When the reaction CH3CH2C(O)CHCCCH* + O* → CH2CH2C(O)CHCCCH* + OH* on the Ir(100) surface is calculated with RPBE//rev-vdW-DF2 (remark: a lower path, on which other bonds change too, may exist), the activation barrier from the separately adsorbed reactants is 1.62 eV. When the reaction HfCp2Cl2* + SiI3* → HfCp2Cl* + SiClI3* on Si-terminated HfSi(210) (axes b < c < a) is calculated with RPBE//rev-vdW-DF2 (remark: an adsorbate has partly split; only an estimate, as no saddle converged), the activation barrier from the separately adsorbed reactants is 1.71 eV. We ran r²SCAN+rVV10//rev-vdW-DF2 on the reaction Rh(acac)(cod)* + H* → Rh(cod)* + Hacac* on Rh(111) precovered with 5.1 H per nm² (1.57 nm² cell, Hacac: acetylacetone (enol), acac: acetylacetonate, cod: 1,5-cyclooctadiene) (remark: the same calculation in rev-vdW-DF2 missed its lab check on clean surfaces' barriers; a lower path, on which other bonds change too, may exist; the slab's lower magnetic state isn't used) and found that its activation barrier from the separately adsorbed reactants is 1.49 eV. We ran optB88-vdW//rev-vdW-DF2 on the reaction Cu(Me-amd)* + H* → Cu* + HMe-amd* on Al/Cu-terminated θ-CuAl2(101) (HMe-amd: N,N'-dimethylacetamidine, Me-amd: N,N'-dimethylacetamidinate) (remark: the same calculation in rev-vdW-DF2 missed its lab check) and found that its activation barrier from the separately adsorbed reactants is 1.37 eV. When the reaction Ni(iPr-amd)2* + H* → Ni(iPr-amd)* + HiPr-amd* on Ni/Si-terminated NiSi(111) precovered with 2.6 H per nm² (1.54 nm² cell, HiPr-amd: N,N'-diisopropylacetamidine, iPr-amd: N,N'-diisopropylacetamidinate) is calculated with rev-vdW-DF2 (remark: this method missed its lab check on clean surfaces' barriers; the layer rearranges into a higher form than its reference, and a lower one may exist; a lower path may have been missed), the activation barrier from the separately adsorbed reactants is 0.65 eV. When the reaction Ni(tmeda)(CH3)Cl* + H* → Ni(tmeda)Cl* + CH4* on Al-terminated Ni2Al3(10-11) (tmeda: tetramethylethylenediamine) is calculated with r²SCAN+rVV10//rev-vdW-DF2 (remark: the same calculation in rev-vdW-DF2 missed its lab check; a bond is so stretched that an adsorbate may be little more than its pieces; the barrier may be far too high, as the path may not begin at the reactant's lowest pose; only an estimate, as no saddle converged; further bonds break past the saddle), the activation barrier from the separately adsorbed reactants is 2.73 eV. We ran rev-vdW-DF2 on the reaction MoH2Cp2* + O* → MoH2(Cp)* + cyclo[CH(O)CHCHCHCH]* on Mo(111) (remark: this method missed its lab check; an adsorbate's ring lies on the surface, and has nearly left its metal; the barrier may be far too high, as the path may not begin at the reactant's lowest pose; DFT didn't follow the whole path) and found that its activation barrier from the separately adsorbed reactants is 2.25 eV. We ran RPBE//rev-vdW-DF2 on the step Si3H8* + Br* → SiH3SiH2SiH2* + HBr* on tetragonal MoSi2(110) terminated by Mo/Si (remark: an adsorbate has partly split) and found that its activation barrier from the separately adsorbed reactants is 1.21 eV. When the reaction Ru(C2H5)Cp(CO)2* + O* → Ru(C2H4)Cp(CO)2* + OH* on Ru(10-11) is calculated with RPBE//rev-vdW-DF2 (remark: the barrier may be far too high, as the path may not begin at the reactant's lowest pose; only an estimate, as no saddle converged; further bonds break past the saddle), the activation barrier from the separately adsorbed reactants is 1.44 eV. When the reaction NiCl2* + B* → NiCl* + BCl* on the Ni(111) surface is calculated with optB88-vdW//rev-vdW-DF2 (remark: the same calculation in rev-vdW-DF2 missed its lab check; the saddle is only one stage's, and another may be higher; a lower path, on which other bonds change too, may exist; DFT didn't follow the whole path), the activation barrier from the separately adsorbed reactants is 0.48 eV. We ran rev-vdW-DF2 on the reaction HfCpNCl* + H* → HfCpN* + HCl* on Hf/N-terminated HfN(100) (remark: this method missed its lab check; only an estimate, as no saddle converged; a reactant or product has no intact minimum) and found that its activation barrier from the separately adsorbed reactants is 3.57 eV. We ran r²SCAN+rVV10//rev-vdW-DF2 on Al(CH3)2Cl2* + NiCl* -> Al(CH3)Cl2* + Ni(CH3)Cl* on Al-terminated NiAl (100) (remark: the same calculation in rev-vdW-DF2 missed its lab check; the saddle is only one stage's, and another may be higher; DFT didn't follow the whole path) and found that its activation barrier from the separately adsorbed reactants is 0.26 eV.